Calculated properties

## α-Al2O3 (space group R-3c), Sb incorporated on the Al sublattice, charge -3, spin 1/2, about C1 symmetry, nucleus: Sb with 3 O at 2.12 to 2.34 Å, part of the defect and with the most spin
HSE06 results
remark: this charge is never the stable one
electric quadrupole coupling eQV_zz/h of the antimony-121 nucleus: 1251 MHz
electric field gradient asymmetry parameter: 0.86
integrated spin magnetization in the atom's Voronoi volume: 0.412 electrons
atomic s spin population ρ_s (PAW sphere): -0.001 electrons
atomic p spin population ρ_p (PAW sphere): 0.316 electrons
d-projected spin magnetization within the atom's PAW sphere: 0.021 electrons

## MoP (space group P-6m2), isolated 1.11 nm thick (0001) slab, 7 atomic layers, Mo-terminated on both sides, T = 300 K, transport along [11-20]
RPBE on rescaled r2SCAN geometries results
remark: not checked against measurements
ballistic conductance per unit width: 9.24 G₀/nm
ballistic electrical conductance divided by cross-section area: 0.639 ×10¹⁵ S/m²
ballistic conductance per unit area normalised by its bulk value: 1.06
σ/σ_bulk (same constant τ): 0.555

## H at an interstitial site in amorphous InGaZnO4 formed by cooling at 270 K/ps, independent structural model 2 with 168 atoms
HSE06 (relaxed in HSE06) results
remark: a learned potential made the glass; the activation energy is too high, to judge by measurements
long-range diffusion barrier relative to the most stable site, q = +1: 1.51 eV

## Si(100)-(2×1), with one H on each dimer atom, surface Si atom (bonded to H and 2 Si, and to O of the adsorbate; 0.1 Å above the adsorbate-free surface's top heavy atom) beside reacted CO2 (inserted into a surface Si-Si bond), coverage 0.85 per nm²
r2SCAN ΔSCF on r2SCAN+rVV10 geometries results
remark: other products may be lower
Si 2p3/2 binding energy (referenced to the vacuum level of the adsorbate-free surface, calibrated to one measured line): 105.13 eV
Si 2p3/2 chemical shift referenced to the substrate's own Si 2p3/2 line: 1.28 eV
Si 2p3/2 BE shift from the substrate line (initial-state part only): 0.64 eV
final-state contribution to the Si 2p3/2 core-level shift relative to the substrate peak: 0.64 eV

## SiPh(OMe)3 adsorbed on bare Cu2O(111), undissociated, 0.81 molecules/nm²
r2SCAN+rVV10 results
remark: the surface is metastable, as it has a lower form
min. d(C–Cu), adsorbate C to surface Cu: 2.11 Å
min. d(O–Cu), adsorbate O to surface Cu: 1.96 Å
min. d(Si–O), adsorbate Si to surface O: 1.79 Å
maximum change in Si–O bond length upon adsorption: 0.142 Å
maximum change in Si–C bond length upon adsorption: 0.057 Å
maximum change in C–O bond length upon adsorption: 0.030 Å

## polar orthorhombic (Pca21) HfO2 with Sn on 18.8% of the cation sites, stress-free, one quasi-random Hf26Sn6O64 cell, uniform polarization reversal with the polar and spacer layers swapping roles
GGA-PBEsol results
remark: the same calculation in r2SCAN+rVV10 missed its lab check; real films switch at far lower fields
intrinsic E_c from the steepest slope of the path (forward): 12.3 MV/cm
E_c,int from the path's maximum slope, backward direction: 13.9 MV/cm

## formation of the RhCl⁺/Cl⁻ ion pair in electron collisions with free RhCl2 molecules
r2SCAN-D4//ωB97X-D3(BJ) results
remark: not checked against measurements
0 K thermochemical threshold energy: 8.68 eV

## gaseous Ti(OH)4, name: tetrahydroxotitanium
r2SCAN-D4//ωB97X-D3(BJ) results
remark: not checked against measurements
vertical ionization energy: 10.61 eV
adiabatic IP: 10.19 eV
adiabatic electron affinity EA_ad: 0.03 eV
anion VDE: 0.78 eV

## twofold-coordinated N with a dangling bond (bonded to two Si) near the Si3N4/Si(001) interface, 1.6 Å into the amorphous Si3N4 from interface 1, total charge 0, reaction: N• + H2 → N-H + H
LC-ωPBE + transition-state theory with a kT/h prefactor results
remark: one path at one site in one model; the dangling bond's spin starts on another atom; the bonds that change differ from those named; not checked against measurements
log10(k_forward [s⁻¹]), ZPE included, at 125 °C: -3.6
log10(k_forward [s⁻¹]), ZPE included, at 400 °C: 3.4
log10 of the reverse-reaction rate per second with zero-point vibrational energy correction, 125 °C: -0.9
log10 of the reverse-reaction rate per second with zero-point vibrational energy correction, 400 °C: 5.0

## amorphous InGaZnO_x (In/Ga/Zn molar ratio 2/1/3), O atom (bonded to 1 In and 2 Zn; 3.72 Å from the defect) at interstitial H (charge -1; as a hydroxyl; nearest metals Zn at 2.4 Å, Zn at 2.6 Å, In at 2.7 Å, In at 2.7 Å and Zn at 2.8 Å)
LAK on r2SCAN geometries results
remark: such values missed their lab check; a learned potential made the glass; it may ionize in a larger cell; metals trap two of the electrons, and in HSE06 such forms are almost never as stable as charge +1; includes a lasting rearrangement of the glass
C_Q (e²qQ/h) of ¹⁷O: 3.82 MHz

## Ge, substitutional N impurity adjacent to a substitutional Si impurity, at the measured lattice, charge 0, Cs symmetry, local vibrational mode: the 2nd highest of 5
HSE06 results
harmonic vibrational frequency (64-site supercell, single k-point): 496 cm⁻¹

## antipolar orthorhombic Pbca HfO2 with a silicon cation fraction of 18.8%, 0 GPa, Hf26Si6O64 quasirandom supercell, single configuration
LDA results
remark: not checked against measurements
shortest pseudocubic lattice parameter: 4.906 Å
b_pc (a_pc ≤ b_pc ≤ c_pc): 4.999 Å
maximum pseudocubic lattice parameter: 5.090 Å

## amorphous HfO2 with 6.7 OH per nm², HfCl4 adsorbed on a full inhibitor layer of pyrrole (bound by pyrrole + OH* → C4H4N* + H2O; 3.3 per nm²), less one molecule per cell,, 1.19 nm² cell
transition-state theory on HSE06-D3(BJ)//r2SCAN+rVV10 results
remark: not checked against measurements; one patch of a glass that a learned potential made; with estimated vibrations
Arrhenius desorption activation energy of the intact molecule at 250 °C: 2.47 eV
log10 of the first-order rate constant for molecular desorption in s⁻¹ at 150 °C: -12.0
log10 of the first-order rate constant for molecular desorption in s⁻¹ at 250 °C: -6.4
log10 of the first-order rate constant for molecular desorption in s⁻¹ at 350 °C: -2.6

## aqueous oxidation of the Si-As bond of SiH2(OH)-AsH2 (a cluster model of arsenic-doped silicon) by peracetic acid, 3 extra explicit H2O, [etchant] = 1 M, multistep oxidation pathway
ωB97M-V/C-PCM//B3LYP-D4 results
remark: this method missed its lab check; the change with temperature is unreliable; B3LYP-D4 and ωB97M-V disagree, so the saddle may be misplaced
log10 of the reaction rate per bond in 1/s from the Eyring equation at 80 °C with 1 M etchant: -3.0

## hydroxylated α-cristobalite SiO2(101) (single silanols, 4.9 OH/nm²), O atom (in a molecule with no bond to the surface; bonded to C; accepting 2 H bonds from O) of intact adsorbed hexafluoroacetylacetone (enol), adsorbed at a surface density of 0.61 × 10¹⁴ per cm²
r2SCAN on r2SCAN+rVV10 geometries results
Q_Bader of O (ground state): -1.16 e
QTAIM charge of O in the presence of the core hole, including the hole's charge: -0.70 e
adsorbate's uptake of Bader electrons in response to core ionisation (overstates the charge transfer): 0.08

## missing O atom near the interface of amorphous Al2O3 with amorphous In3GaZn2O8, at a depth of 3.2 Å in amorphous Al2O3 from interface 2, 3-fold coordinated by Al
HSE06 results
remark: one site in one model; one charge is only metastable; this method missed its lab check; includes rebonding
vertical CTL (0 → +1) referenced to the VBM of a-In3GaZn2O8: 1.08 eV
E_rel (q: 0 → +1, after the vertical transition): 1.70 eV
offset ΔQ of the potential energy minima in the configuration coordinate diagram, +1/0: 9.5 amu^½ Å